DFT results

When PbNiCa (No. 129) is calculated with WC, the theoretical band gap is 0.00 eV. When BaAg2SnS3Se (P1) is calculated with PET-MAD-S 1.6 (machine-learned potential), the E_f is -0.94 eV per atom.